formula  symmetry  theory  result
BaSc2Zr2C3  P21/m, #11  r2SCAN  density 4.11 g/cm³; energy above competing phases 22 meV/atom; cohesive energy 6.24 eV/atom; states at Fermi level 0.25 per eV per atom
MnAlN2  P3m1, #156  r2SCAN  density 4.21 g/cm³; cohesive energy 5.04 eV/atom; states at Fermi level 0.275 per eV per atom
Ag2Hg2SiSe3S2  C2  r2SCAN  density 6.30 g/cm³; cohesive energy 2.82 eV/atom
Ca2V2O7 (calcium pyrovanadate)  P-1, #2  r2SCAN  density 3.38 g/cm³; energy above competing phases -46 meV/atom; cohesive energy 6.05 eV/atom
LiSbO3 (lithium metaantimonate)  R-3, #148  r2SCAN  density 5.18 g/cm³; cohesive energy 4.35 eV/atom
ZnIBr  Pmmn, #59  rev-vdW-DF2  density 4.67 g/cm³; energy above competing phases 11 meV/atom
Cs2Cu2TiGeO6  Cm, #8  r2SCAN+rVV10  density 4.30 g/cm³; energy above competing phases 56 meV/atom; cohesive energy 4.92 eV/atom
Sr7Sn10As12  P2/m  PBEsol  density 5.60 g/cm³; energy above competing phases 6 meV/atom; states at Fermi level 0.07 per eV per atom